Simulation summary

## gaseous Ga2(C7H17N2O)2(Me)4 in the saturated vapor over solid Ga2(C7H17N2O)2(Me)4 (C7H17N2O has SMILES CN(C)CC([O-])CN(C)C), molecular crystal, space group P-1, 1 formula unit per primitive cell, hypothetical packing copied from the In analogue, an ordered model of a disordered crystal
r2SCAN+rVV10//rev-vdW-DF2 results
remark: the same calculation in rev-vdW-DF2 missed its lab check on differences between like compounds; melting and decomposition are ignored
mole fraction in the saturated vapor at a total pressure of 1 Torr: 0.0025

## gaseous Cd2Br4 in the saturated vapor over solid CdBr2, layered structure, space group P63mc, 2 formula units per primitive cell
r2SCAN-D4//rev-vdW-DF2 results
remark: the same calculation in rev-vdW-DF2 missed its lab check on differences between like compounds; melting and decomposition are ignored
mole fraction in the saturated vapor at a total pressure of 1 Torr: 0.0098

## gaseous Ti2(OiPr)4Cl4 in the saturated vapor over solid Ti2(OiPr)4Cl4, molecular crystal, space group P21/c, 2 formula units per primitive cell
r2SCAN+rVV10//rev-vdW-DF2 results
remark: the same calculation in rev-vdW-DF2 missed its lab check on differences between like compounds; melting and decomposition are ignored; a very soft mode may overstate the entropy and pressure
mole fraction in the saturated vapor at a total pressure of 1 Torr: 1.4e-05

## gaseous CuC14F21H12O8P2 in the saturated vapor over solid Cu2(C6H6F9O3P)4(O2CCF3)2 (C6H6F9O3P has SMILES FC(F)(F)COP(OCC(F)(F)F)OCC(F)(F)F), molecular crystal, space group P21/c, 2 formula units per primitive cell, an ordered model of a disordered crystal
r2SCAN+rVV10//rev-vdW-DF2 results
remark: the same calculation in rev-vdW-DF2 missed its lab check on differences between like compounds; melting and decomposition are ignored; a very soft mode may overstate the entropy and pressure
mole fraction in the saturated vapor at a total pressure of 1 Torr: 1

## gaseous LaC14H19O in the saturated vapor over solid La2(OtBu)2(C5H5)4, molecular crystal, space group P21/c, 2 formula units per primitive cell, hypothetical packing copied from the Er analogue
r2SCAN+rVV10//rev-vdW-DF2 results
remark: the same calculation in rev-vdW-DF2 missed its lab check on differences between like compounds; melting and decomposition are ignored; a very soft mode may overstate the entropy and pressure
mole fraction in the saturated vapor at a total pressure of 1 Torr: 0.29